InZrY2O (P4/mmm) | PBEsol | elastic constant C33 219.1 GPa | elastic constant C44 51.18 GPa | Drude plasma energy (mean over directions) 3.402 eV | Drude plasma energy (in the basal plane) 3.598 eV | Drude plasma energy (along c) 2.972 eV | resistivity times mean free path, ρλ (mean over directions) 17.74 10⁻¹⁶ Ω m²
Nb2Co3Cu (R-3m) | r2SCAN (remark: doubtful: the cells may be in different spin or electronic states, so their differences needn't come from the stated change) | elastic constant C33 402.4 GPa | elastic constant C44 89.59 GPa
SnZrHfTe6 (P312) | rVV10 | elastic constant C33 41.08 GPa | elastic constant C44 9.99 GPa | Poisson's ratio (Hill average) 0.319
AuHgBa2As2 (P-6m2) | PBEsol | elastic constant C33 56.12 GPa | elastic constant C44 24.13 GPa | Poisson's ratio (Hill average) 0.334 | longitudinal speed of sound in a polycrystal 3.005 km/s | transverse speed of sound in a polycrystal 1.500 km/s | elastic Debye temperature 165.4 K
Ba2ScTaO6 (P4/mmm) | PBEsol | elastic constant C33 331.3 GPa | elastic constant C44 96.61 GPa | Poisson's ratio (Hill average) 0.240 | longitudinal speed of sound in a polycrystal 6.382 km/s | transverse speed of sound in a polycrystal 3.735 km/s | elastic Debye temperature 514.3 K
RhKSe2 (R3m) | HSE12 | elastic constant C33 85.03 GPa | elastic constant C44 25.82 GPa | Poisson's ratio (Hill average) 0.271 | longitudinal speed of sound in a polycrystal 4.349 km/s | transverse speed of sound in a polycrystal 2.437 km/s | elastic Debye temperature 284.8 K
SnNi6V (P4/mmm) | HSE06 | elastic constant C33 282.5 GPa | elastic constant C44 108.0 GPa | Poisson's ratio (Hill average) 0.303 | longitudinal speed of sound in a polycrystal 5.930 km/s | transverse speed of sound in a polycrystal 3.155 km/s | elastic Debye temperature 463.0 K
AlZnIr2 (P4/mmm) | PBEsol | elastic constant C33 364.5 GPa | elastic constant C44 137.1 GPa | Drude plasma energy (mean over directions) 6.714 eV | Drude plasma energy (in the basal plane) 6.901 eV | Drude plasma energy (along c) 6.325 eV | resistivity times mean free path, ρλ (mean over directions) 11.11 10⁻¹⁶ Ω m²
VHf3N4 (P-6m2) | PBEsol | elastic constant C33 554.9 GPa | elastic constant C44 105.5 GPa | Poisson's ratio (Hill average) 0.281 | longitudinal speed of sound in a polycrystal 6.171 km/s | transverse speed of sound in a polycrystal 3.407 km/s | elastic Debye temperature 513.1 K
YBa2SbO6 (R-3) | GAM | elastic constant C33 222.9 GPa | elastic constant C44 79.23 GPa | Poisson's ratio (Hill average) 0.245 | longitudinal speed of sound in a polycrystal 6.030 km/s | transverse speed of sound in a polycrystal 3.504 km/s | elastic Debye temperature 464.9 K
ZrSc2SrO6 (P-3m1) | PBEsol | elastic constant C33 253.2 GPa | elastic constant C44 50.04 GPa | Poisson's ratio (Hill average) 0.347 | longitudinal speed of sound in a polycrystal 6.958 km/s | transverse speed of sound in a polycrystal 3.371 km/s | elastic Debye temperature 474.7 K
Si2Te3 (silicon telluride) (P-31m) | rVV10 | elastic constant C33 36.84 GPa | elastic constant C44 7.14 GPa | highest zone-centre vibration of the computed cell 457.9 cm⁻¹ | Poisson's ratio (Hill average) 0.323
Sr3Ag2Zn2P4 (P-3m1) | r2SCAN | elastic constant C33 101.7 GPa | elastic constant C44 36.61 GPa | Poisson's ratio (Hill average) 0.239 | longitudinal speed of sound in a polycrystal 4.888 km/s | transverse speed of sound in a polycrystal 2.861 km/s | elastic Debye temperature 335.7 K
GaNi2IrB (P4/mmm) | PBEsol | elastic constant C33 504.0 GPa | elastic constant C44 16.17 GPa | Drude plasma energy (mean over directions) 4.146 eV | Drude plasma energy (in the basal plane) 4.301 eV | Drude plasma energy (along c) 3.819 eV | resistivity times mean free path, ρλ (mean over directions) 11.51 10⁻¹⁶ Ω m²
CsY2TlTe4 (P-6m2) | rVV10+SOC | elastic constant C33 57.32 GPa | elastic constant C44 20.23 GPa | Poisson's ratio (Hill average) 0.272 | longitudinal speed of sound in a polycrystal 3.098 km/s | transverse speed of sound in a polycrystal 1.734 km/s | elastic Debye temperature 172.0 K
Ti3HfAl2C2 (P3m1) | PBEsol | elastic constant C33 275.3 GPa | elastic constant C44 112.6 GPa | Poisson's ratio (Hill average) 0.181 | longitudinal speed of sound in a polycrystal 7.172 km/s | transverse speed of sound in a polycrystal 4.477 km/s | elastic Debye temperature 604.8 K
Na6OTe2 (P-3m1) | PBEsol | elastic constant C33 41.71 GPa | elastic constant C44 17.82 GPa | Poisson's ratio (Hill average) 0.244 | longitudinal speed of sound in a polycrystal 3.830 km/s | transverse speed of sound in a polycrystal 2.228 km/s | elastic Debye temperature 258.4 K
Pt2NiBa2 (P-3m1) | HISS | elastic constant C33 30.13 GPa | elastic constant C44 1.98 GPa | highest zone-centre vibration of the computed cell 218.1 cm⁻¹ | energy of mixing from Ba2Ni3 and Ba2Pt3 in the P-3m1 structure -34.71 meV/atom | Poisson's ratio (Hill average) 0.301
ordered HfS0.5SeTe0.5 (P3m1) | rVV10 | elastic constant C33 42.56 GPa | elastic constant C44 10.58 GPa | Poisson's ratio (Hill average) 0.242
Al2AgRu3Ti2 (I-4m2) | PBEsol | elastic constant C33 268.7 GPa | elastic constant C44 104.5 GPa | Poisson's ratio (Hill average) 0.314 | longitudinal speed of sound in a polycrystal 6.201 km/s | transverse speed of sound in a polycrystal 3.230 km/s | elastic Debye temperature 445.1 K
Cu5Mg (P6/mmm) | HSE06 | elastic constant C33 194.1 GPa | elastic constant C44 32.98 GPa | Poisson's ratio (Hill average) 0.326 | longitudinal speed of sound in a polycrystal 4.697 km/s | transverse speed of sound in a polycrystal 2.387 km/s | elastic Debye temperature 328.9 K
RuNi2Ga3 (P4/mmm) | PBEsol | elastic constant C33 302.3 GPa | elastic constant C44 88.57 GPa | Poisson's ratio (Hill average) 0.321 | longitudinal speed of sound in a polycrystal 5.542 km/s | transverse speed of sound in a polycrystal 2.844 km/s | elastic Debye temperature 409.6 K
AgPtSr2N (P4/mmm) | PBEsol | elastic constant C33 279.5 GPa | elastic constant C44 27.86 GPa | Drude plasma energy (in the basal plane) 3.418 eV | resistivity times mean free path, ρλ (mean over directions) 18.05 10⁻¹⁶ Ω m² | resistivity times mean free path, ρλ (in the basal plane) 27.48 10⁻¹⁶ Ω m² | resistivity times mean free path, ρλ (along c) 10.70 10⁻¹⁶ Ω m²
La2RuSe (P4/mmm) | HSE06 | elastic constant C33 173.3 GPa | elastic constant C44 31.36 GPa | Poisson's ratio (Hill average) 0.304
TiNbAl6 (P4/mmm) | PBEsol | elastic constant C33 256.0 GPa | elastic constant C44 106.2 GPa | Poisson's ratio (Hill average) 0.172 | longitudinal speed of sound in a polycrystal 8.028 km/s | transverse speed of sound in a polycrystal 5.054 km/s | elastic Debye temperature 662.6 K
Sc3S2 (R-3m) | PBEsol | elastic constant C33 154.8 GPa | elastic constant C44 51.72 GPa | Poisson's ratio (Hill average) 0.272 | longitudinal speed of sound in a polycrystal 6.612 km/s | transverse speed of sound in a polycrystal 3.702 km/s | elastic Debye temperature 460.8 K
Sr2NBr (strontium nitride bromide) (R3m) | PBEsol | elastic constant C33 100.0 GPa | elastic constant C44 22.18 GPa | Poisson's ratio (Hill average) 0.263 | longitudinal speed of sound in a polycrystal 4.274 km/s | transverse speed of sound in a polycrystal 2.423 km/s | elastic Debye temperature 278.8 K
PtNb2 (I4/mcm) | PBEsol | elastic constant C33 454.5 GPa | elastic constant C44 96.48 GPa | Poisson's ratio (Hill average) 0.326 | longitudinal speed of sound in a polycrystal 5.348 km/s | transverse speed of sound in a polycrystal 2.719 km/s | elastic Debye temperature 350.5 K
Al3Pd2Sc3Si (P-62m) | HSE06 | elastic constant C33 152.9 GPa | elastic constant C44 69.79 GPa | Poisson's ratio (Hill average) 0.260 | longitudinal speed of sound in a polycrystal 6.342 km/s | transverse speed of sound in a polycrystal 3.615 km/s | elastic Debye temperature 459.8 K
ordered Ba0.5Sr0.5Cl2 (R-3m) | rev-vdW-DF2 | elastic constant C33 47.89 GPa | elastic constant C44 17.21 GPa | Poisson's ratio (Hill average) 0.333 | longitudinal speed of sound in a polycrystal 3.957 km/s | transverse speed of sound in a polycrystal 1.978 km/s | elastic Debye temperature 210.3 K
PdNiZr4 (P4/mmm) | PBEsol | elastic constant C33 163.4 GPa | elastic constant C44 58.68 GPa | Poisson's ratio (Hill average) 0.342 | longitudinal speed of sound in a polycrystal 4.997 km/s | transverse speed of sound in a polycrystal 2.449 km/s | elastic Debye temperature 308.7 K
La3NiAg2 (P4/mmm) | PBEsol | elastic constant C33 78.01 GPa | elastic constant C44 8.94 GPa | Poisson's ratio (Hill average) 0.414 | longitudinal speed of sound in a polycrystal 3.123 km/s | transverse speed of sound in a polycrystal 1.198 km/s | elastic Debye temperature 139.3 K